First-principles data

the reaction cyclo[CCH(O)CH2CH2CHCHCH2CH2]* → cyclo[CCH(O)CH2CH2CCHCH2CH2]* + H* on Rh(100) / harmonic transition-state theory on rev-vdW-DF2 (remark: this method missed its lab check on barriers) / log10 k_fwd (s⁻¹) at 200 °C 11.6 / log10 k_fwd (s⁻¹) at 300 °C 11.9 / log10 k_fwd (s⁻¹) at 400 °C 12.1 / log10 of the reverse rate constant in s⁻¹ at 300 °C, per site at unit coverages 7.8
decomposition of SiH2I2* to SiHI2* + H* on Co/Si-terminated CoSi(100) preloaded with 1.9 (Cp)/nm², surface cell area 1.56 nm² / harmonic transition-state theory on RPBE//rev-vdW-DF2 (remark: it may split as it lands) / log10 k_fwd (s⁻¹) at 200 °C 9.5 / log10 k_fwd (s⁻¹) at 300 °C 10.2 / log10 k_fwd (s⁻¹) at 400 °C 10.7
N2H4* dissociation to NH2NH* + H* on F/Ru(0001) with 11.8 F atoms/nm², surface cell area 1.02 nm² / harmonic transition-state theory on r2SCAN+rVV10//rev-vdW-DF2 (remark: the same calculation in rev-vdW-DF2 missed its lab check on clean surfaces' barriers; the barrier may be too high, as the path starts above the reactants' lowest state) / log10 k_fwd (s⁻¹) at 200 °C -11.3 / log10 k_fwd (s⁻¹) at 300 °C -7.0 / log10 k_fwd (s⁻¹) at 400 °C -3.9 / log10 of the reverse rate constant in s⁻¹ at 300 °C, per site at unit coverages 1.0
Ru(CO)4* → Ru(CO)3* + CO* on Al/RuAl(100) (Al-terminated substrate, 14.9 added Al/nm²), surface cell area 1.07 nm² / harmonic transition-state theory on rev-vdW-DF2 (remark: this method missed its lab check on clean surfaces' barriers; the layer is metastable; may be too fast, as any rise to the separated fragments isn't counted) / log10 k_fwd (s⁻¹) at 200 °C 12.1 / log10 k_fwd (s⁻¹) at 300 °C 12.2 / log10 k_fwd (s⁻¹) at 400 °C 12.2 / reactive sticking coefficient at 300 °C (log10) 0.0
reaction Ir(EtCp)(chd)* + H* → Ir(chd)* + EtCpH* on Ir(211) precovered with 5.5 H per nm², 1.82 nm² cell, EtCpH: 1-ethylcyclopentadiene, chd: 1,3-cyclohexadiene / harmonic transition-state theory on r2SCAN+rVV10//rev-vdW-DF2 (remark: the same calculation in rev-vdW-DF2 missed its lab check on clean surfaces' barriers; an adsorbate's ring lies on the surface, and has nearly left its metal; may be too fast, as any rise to the separated fragments isn't counted) / common logarithm of the rate constant of the forward reaction in s⁻¹ per site, at 200 °C and unit coverages -6.5 / common logarithm of the rate constant of the forward reaction in s⁻¹ per site, at 300 °C and unit coverages -2.9 / common logarithm of the rate constant of the forward reaction in s⁻¹ per site, at 400 °C and unit coverages -0.4
chlorine loss from adsorbed SiClCH3 (SiClCH3* → SiCH3* + Cl*) on the Ni/Si-terminated NiSi(010) slab with bulk axes b < a < c / harmonic transition-state theory on optB88-vdW//rev-vdW-DF2 (remark: the same calculation in rev-vdW-DF2 missed its lab check on barriers; the surface itself rearranges; the barrier may be too low, as DFT didn't follow the whole path) / log10 k_fwd (s⁻¹) at 200 °C 8.3 / log10 k_fwd (s⁻¹) at 300 °C 9.1 / log10 k_fwd (s⁻¹) at 400 °C 9.6 / log10 of the reverse rate constant in s⁻¹ at 300 °C, per site at unit coverages 6.5
reaction Co(acac)3* → Co(CH3C(O)CHC(CH2)O)(acac)2* + H* on Si-terminated CoSi2(111) precovered with 5.4 Cl per nm², 1.49 nm² cell, acac: acetylacetonate / harmonic transition-state theory on r2SCAN+rVV10//rev-vdW-DF2 (remark: the same calculation in rev-vdW-DF2 missed its lab check on clean surfaces' barriers; may be too fast, as any rise to the separated fragments isn't counted) / log10 k_fwd (s⁻¹) at 200 °C 4.6 / log10 k_fwd (s⁻¹) at 300 °C 6.1 / log10 k_fwd (s⁻¹) at 400 °C 7.1
Si2H6* dissociation to SiH3SiH2* + H* on the (100) face of Ni-terminated δ-Ni2Si, axes chosen so that b < a < c, carrying 5.7 Cl per nm², surface cell area 1.05 nm² / harmonic transition-state theory on rev-vdW-DF2 (remark: this method missed its lab check on clean surfaces' barriers; the layer rearranges into a higher form than its reference, and a lower one may exist; it may split as it lands; the barrier may be too high, as the path starts above the reactants' lowest state; the saddle has no imaginary mode on a rigid slab) / log10 k_fwd (s⁻¹) at 200 °C 7.6 / log10 k_fwd (s⁻¹) at 300 °C 8.4 / log10 k_fwd (s⁻¹) at 400 °C 8.9
the reaction AlCl2* + CuCl* → AlCl3* + Cu* on Al/Cu-terminated η2-CuAl(001) (axes b < c < a) / harmonic transition-state theory on rev-vdW-DF2 (remark: this method missed its lab check on barriers; the saddle is only one stage's, and another may be higher; DFT didn't follow the whole path) / common logarithm of the rate constant of the forward reaction in s⁻¹ per site, at 200 °C and unit coverages 9.9 / common logarithm of the rate constant of the forward reaction in s⁻¹ per site, at 300 °C and unit coverages 10.4 / common logarithm of the rate constant of the forward reaction in s⁻¹ per site, at 400 °C and unit coverages 10.7 / log10 of the reverse rate constant in s⁻¹ at 300 °C, per site at unit coverages 10.9
CH3NCH(ads) → CH3N(ads) + CH(ads) on Al-terminated ZrAl3-type ZrAl3(110) / harmonic transition-state theory on rev-vdW-DF2 (remark: this method missed its lab check on barriers) / log10 k_fwd (s⁻¹) at 200 °C 4.3 / log10 k_fwd (s⁻¹) at 300 °C 5.7 / log10 k_fwd (s⁻¹) at 400 °C 6.8 / log10 of the reverse rate constant in s⁻¹ at 300 °C, per site at unit coverages -1.0
the reaction acac* + H2O2* → Hacac* + OOH* on Co(0001), Hacac: acetylacetone (enol), acac: acetylacetonate / harmonic transition-state theory on optB88-vdW//rev-vdW-DF2 (remark: the same calculation in rev-vdW-DF2 missed its lab check on barriers; only an estimate, as no saddle converged; a reactant or product has no intact minimum; further bonds break past the saddle) / common logarithm of the rate constant of the forward reaction in s⁻¹ per site, at 200 °C and unit coverages 5.5 / common logarithm of the rate constant of the forward reaction in s⁻¹ per site, at 300 °C and unit coverages 6.5 / common logarithm of the rate constant of the forward reaction in s⁻¹ per site, at 400 °C and unit coverages 7.3
Si3H8* → SiH3SiH2* + SiH3* on Si/NbSi2(10-12) (Si-terminated substrate, 13.7 added Si/nm²), surface cell area 1.53 nm² / harmonic transition-state theory on optB88-vdW//rev-vdW-DF2 (remark: the same calculation in rev-vdW-DF2 missed its lab check on clean surfaces' barriers; the layer has a lower arrangement that the search missed) / log10 k_fwd (s⁻¹) at 200 °C 2.2 / log10 k_fwd (s⁻¹) at 300 °C 3.9 / log10 k_fwd (s⁻¹) at 400 °C 5.1 / log10 of the reverse rate constant in s⁻¹ at 300 °C, per site at unit coverages -5.6 / reactive sticking coefficient at 300 °C (log10) -6.5
dissociation of adsorbed Si2H6 into 2 SiH3* on Si-terminated tetragonal MoSi2(112) precovered with 16.9 F atoms nm⁻², surface cell area 1.24 nm² / harmonic transition-state theory on rev-vdW-DF2 (remark: this method missed its lab check on clean surfaces' barriers; the surface itself rearranges; the layer has a lower arrangement that the search missed; the layer rearranges into a higher form than its reference, and a lower one may exist; may include a further rebuilding of the surface; only an estimate, as no saddle converged) / log10 k_fwd (s⁻¹) at 200 °C -28.6 / log10 k_fwd (s⁻¹) at 300 °C -21.4 / log10 k_fwd (s⁻¹) at 400 °C -16.3
surface reaction HfNI2_ads → HfNI_ads + I_ads on HfN(100), Hf/N termination / harmonic transition-state theory on RPBE//rev-vdW-DF2 / log10 k_fwd (s⁻¹) at 200 °C 4.9 / log10 k_fwd (s⁻¹) at 300 °C 6.3 / log10 k_fwd (s⁻¹) at 400 °C 7.3 / log10 of the reverse rate constant in s⁻¹ at 300 °C, per site at unit coverages 7.5
reaction AlH2(EtCp)* → AlH2* + (EtCp)* on Al-terminated NiAl(100) / harmonic transition-state theory on RPBE//rev-vdW-DF2 (remark: an adsorbate's ring lies on the surface, and has nearly left its metal; the barrier may be far too high, as the top wasn't joined to the reactant; no saddle, as the path falls straight to the products) / log10 k_fwd (s⁻¹) at 200 °C 11.3 / log10 k_fwd (s⁻¹) at 300 °C 11.8 / log10 k_fwd (s⁻¹) at 400 °C 12.2
the reaction SiH3CH3* → CH3* + SiH3* on Si-terminated C54-TiSi2(111) precovered with 17.6 Ti per nm², 1.36 nm² cell / harmonic transition-state theory on optB88-vdW//rev-vdW-DF2 (remark: the same calculation in rev-vdW-DF2 missed its lab check on clean surfaces' barriers; the program warned about an electronic state; an adsorbed state may be short-lived; it may split as it lands; the barrier may be far too high, as the path may not begin at the reactant's lowest pose; the path may rise further; only an estimate, as no saddle converged; further bonds break past the saddle) / log10 k_fwd (s⁻¹) at 200 °C -3.8 / log10 k_fwd (s⁻¹) at 300 °C -0.6 / log10 k_fwd (s⁻¹) at 400 °C 1.5
the reaction cyclo[CH(SiH)CHCHCHCH]* → (Cp)* + SiH* on Si/Ti-terminated Ti5Si3(0001) / harmonic transition-state theory on rev-vdW-DF2 (remark: this method missed its lab check on barriers; the program warned about an electronic state) / log10 k_fwd (s⁻¹) at 200 °C 11.2 / log10 k_fwd (s⁻¹) at 300 °C 11.6 / log10 k_fwd (s⁻¹) at 400 °C 11.9 / log10 of the reverse rate constant in s⁻¹ at 300 °C, per site at unit coverages 1.2
AlCl2F(ads) → AlCl2(ads) + F(ads) on Al-terminated Ni2Al3(10-11) / harmonic transition-state theory on RPBE//rev-vdW-DF2 / log10 k_fwd (s⁻¹) at 200 °C 7.8 / log10 k_fwd (s⁻¹) at 300 °C 8.7 / log10 k_fwd (s⁻¹) at 400 °C 9.4 / log10 of the reverse rate constant in s⁻¹ at 300 °C, per site at unit coverages 10.2 / reactive sticking coefficient at 300 °C (log10) 0.0
surface reaction N2H4(ads) → 2 NH2(ads) on Mo(321) with 2.4 preadsorbed Cp ligands per nm², surface cell area 1.67 nm² / harmonic transition-state theory on rev-vdW-DF2 (remark: this method missed its lab check on clean surfaces' barriers; the layer has a lower arrangement that the search missed) / log10 k_fwd (s⁻¹) at 200 °C 10.1 / log10 k_fwd (s⁻¹) at 300 °C 10.6 / log10 k_fwd (s⁻¹) at 400 °C 11.1
the reaction CuI* → Cu* + I* on Al-terminated θ-CuAl2(001) precovered with 3.4 CH3CH(CH2)CH3 per nm², 1.46 nm² cell / harmonic transition-state theory on RPBE//rev-vdW-DF2 (remark: the surface itself rearranges; DFT didn't follow the whole path) / log10 k_fwd (s⁻¹) at 200 °C 9.1 / log10 k_fwd (s⁻¹) at 300 °C 9.7 / log10 k_fwd (s⁻¹) at 400 °C 10.1 / log10 of the reverse rate constant in s⁻¹ at 300 °C, per site at unit coverages 6.3 / log10 of the unblocked reaction probability per gas-surface encounter at 300 °C (no blocking by the layer) 0.0
reaction SiH3Cl* → SiH3* + Cl* on Si-terminated NiSi2(111) precovered with 7.8 CO per nm², surface cell area 1.15 nm² / harmonic transition-state theory on RPBE//rev-vdW-DF2 (remark: the surface itself rearranges; the layer rearranges into a lower form than its reference; an adsorbed state may be short-lived; the layer has a lower arrangement that the search missed; counts from the reactant's rearranged layer; the top may be too high, as its layer is in a higher form than the reactant's; the layer is metastable; the reactant is unbound in this method, so this means little) / log10 k_fwd (s⁻¹) at 200 °C -1.3 / log10 k_fwd (s⁻¹) at 300 °C 1.0 / log10 k_fwd (s⁻¹) at 400 °C 2.5
H-transfer step from adsorbed SiH3 to the Pt(111) surface, SiH3* → SiH2* + H* / harmonic transition-state theory on r2SCAN+rVV10//rev-vdW-DF2 (remark: the same calculation in rev-vdW-DF2 missed its lab check on barriers; the saddle is mainly another motion than the bond's breaking) / log10 k_fwd (s⁻¹) at 200 °C 12.0 / log10 k_fwd (s⁻¹) at 300 °C 12.0 / log10 k_fwd (s⁻¹) at 400 °C 12.0 / log10 of the reverse rate constant in s⁻¹ at 300 °C, per site at unit coverages 1.6
SiCl2I2(ads) → SiCl2I(ads) + I(ads) on Si-terminated Mo5Si3(110) / harmonic transition-state theory on rev-vdW-DF2 (remark: this method missed its lab check on barriers; DFT didn't follow the whole path) / log10 k_fwd (s⁻¹) at 200 °C 11.1 / log10 k_fwd (s⁻¹) at 300 °C 11.4 / log10 k_fwd (s⁻¹) at 400 °C 11.5 / log10 of the reverse rate constant in s⁻¹ at 300 °C, per site at unit coverages -4.9 / reactive sticking coefficient at 300 °C (log10) -0.1
reaction Cu(P(CH3)3)(Cp)* → Cu(cyclo[CCHCHCHCH])(P(CH3)3)* + H* on Cu(111) / harmonic transition-state theory on rev-vdW-DF2 (remark: this method missed its lab check on barriers) / log10 k_fwd (s⁻¹) at 200 °C 0.0 / log10 k_fwd (s⁻¹) at 300 °C 2.2 / log10 k_fwd (s⁻¹) at 400 °C 3.7 / reactive sticking coefficient at 300 °C (log10) -0.4
reaction TiBr4* + SiI3* → TiBr3* + SiBrI3* on Si-terminated TiSi(210) (axes b < c < a) / harmonic transition-state theory on RPBE//rev-vdW-DF2 (remark: an adsorbate has partly split; close to its periodic image, so may depend on the cell's size) / common logarithm of the rate constant of the forward reaction in s⁻¹ per site, at 200 °C and unit coverages 3.1 / common logarithm of the rate constant of the forward reaction in s⁻¹ per site, at 300 °C and unit coverages 4.7 / common logarithm of the rate constant of the forward reaction in s⁻¹ per site, at 400 °C and unit coverages 5.8 / log10 of the reverse rate constant in s⁻¹ at 300 °C, per site at unit coverages 4.2
reaction SiH2SiH2* → 2 SiH2* on Si-terminated ZrSi2(021) (axes c < a < b) / harmonic transition-state theory on rev-vdW-DF2 (remark: this method missed its lab check on barriers; a much lower path may exist) / log10 k_fwd (s⁻¹) at 200 °C -3.4 / log10 k_fwd (s⁻¹) at 300 °C -0.5 / log10 k_fwd (s⁻¹) at 400 °C 1.5 / log10 of the reverse rate constant in s⁻¹ at 300 °C, per site at unit coverages 1.8
the reaction C2H5* → CH3CH* + H* on Si-terminated HfSi(210) (axes b < c < a) / harmonic transition-state theory on optB88-vdW//rev-vdW-DF2 (remark: the same calculation in rev-vdW-DF2 missed its lab check on barriers) / log10 k_fwd (s⁻¹) at 200 °C 5.6 / log10 k_fwd (s⁻¹) at 300 °C 6.8 / log10 k_fwd (s⁻¹) at 400 °C 7.7 / log10 of the reverse rate constant in s⁻¹ at 300 °C, per site at unit coverages 3.6
the reaction Sc(Me-amd)3* → Sc(CH3NC(CH3)NCH2)(Me-amd)2* + H* on Al/Sc-terminated Al3Sc(111) precovered with 10.3 Sc per nm², 2.03 nm² cell, Me-amd: N,N'-dimethylacetamidinate / harmonic transition-state theory on rev-vdW-DF2 (remark: this method missed its lab check on clean surfaces' barriers; the surface itself rearranges; the barrier may be too high, as the path starts above the reactants' lowest state; may be too fast, as any rise to the separated fragments isn't counted) / log10 k_fwd (s⁻¹) at 200 °C 7.5 / log10 k_fwd (s⁻¹) at 300 °C 8.4 / log10 k_fwd (s⁻¹) at 400 °C 9.0
reaction SiH4* → SiH3* + H* on Si-terminated IrSi(011) (axes b < a < c) precovered with 7.6 Si per nm², surface cell area 1.57 nm² / harmonic transition-state theory on r2SCAN+rVV10//rev-vdW-DF2 (remark: the same calculation in rev-vdW-DF2 missed its lab check on clean surfaces' barriers) / log10 k_fwd (s⁻¹) at 200 °C 9.5 / log10 k_fwd (s⁻¹) at 300 °C 9.7 / log10 k_fwd (s⁻¹) at 400 °C 9.9 / log10 of the reverse rate constant in s⁻¹ at 300 °C, per site at unit coverages 1.0 / reactive sticking coefficient at 300 °C (log10) -1.5
Cl transfer to the surface (Ta(CH3)3Cl2* → Ta(CH3)3Cl* + Cl*) on the Al-terminated Al3Ta(110) slab with a preadsorbed Ta layer of 17.9 atoms nm⁻², surface cell area 1.4 nm² / harmonic transition-state theory on optB88-vdW//rev-vdW-DF2 (remark: the same calculation in rev-vdW-DF2 missed its lab check on clean surfaces' barriers; it may split as it lands; may be too fast, as any rise to the separated fragments isn't counted) / log10 k_fwd (s⁻¹) at 200 °C 10.0 / log10 k_fwd (s⁻¹) at 300 °C 10.4 / log10 k_fwd (s⁻¹) at 400 °C 10.8